Q: What does PBEsol give for the Mo-Rh-Ni compound Mo3Rh4Ni (Cmm2)?
A: The bulk modulus is 275 GPa.

Task: estimate the PBEsol result for Mn2Co2Al7 (C2/m).
Answer: energy of formation -0.35 eV per atom

Task: estimate the r2SCAN result for the copper sulfide Cu4S3 (I4_1/amd) (remark: doubtful: the average over energy may be far from the value at the Fermi level itself, and can even change the other way).
Answer: density of states within about 0.4 eV of the Fermi level 0.411 states/eV per atom

Q: What does r2SCAN+rVV10 give for the tin platinum sulfide SnPtS4 (C2/m) (on the lattice of SnPtSe4)?
A: The theoretical smallest direct gap is 1.604 eV.

Q: What does PBEsol give for AsPS4Sc8 (Amm2)?
A: The density of states within about 0.4 eV of the Fermi level is 0.586 states/eV per atom.

Q: What does HSE12 give for the ruthenium aluminum silicide Ru12AlSi3 (P4/mmm) (on the lattice of Ni12AlSi3)?
A: The density of states within about 0.4 eV of the Fermi level is 0.678 states/eV per atom.

Task: estimate the PBEsol result for the Cr-Cu compound Cr5Cu (P4/mmm).
Answer: volume 11.3 Å³ per atom

Q: What does PBEsol give for the Co-Ag-Ru-Al compound Co6AgRu2Al6 (Fmmm)?
A: The density is 7.451 g/cm³, the mean distance to the nearest neighbour is 2.457 Å, the lattice constant a is 4.083 Å, the lattice constant b is 12.26 Å, the lattice constant c is 14.70 Å and the mean distance from the Ru site to its 14 nearest neighbours is 2.740 Å.

Q: What does PET-OMat-S (machine-learned potential) give for Nb2Sb4Si4TaV (I4mm)?
A: The elastic constant C44 is 100.1 GPa, the Poisson's ratio (Hill average) is 0.226, the longitudinal speed of sound in a polycrystal is 5.720 km/s, the transverse speed of sound in a polycrystal is 3.405 km/s and the elastic Debye temperature is 427.4 K.

Task: estimate the MACE-MPA-0 (machine-learned potential) result for Ag2SiTe4Zn (I-42m).
Answer: lowest optical phonon at the zone centre (negative if imaginary) 37.59 cm⁻¹

Q: What does r2SCAN give for the Fe-Zn-Cd compound Fe3ZnCd2 (P4/mmm)?
A: The net moment is 1.36 μB per atom.

Q: What does r2SCAN give for the Rh-Ga compound RhGa2 (P4/mmm)?
A: The volume is 16.9 Å³ per atom.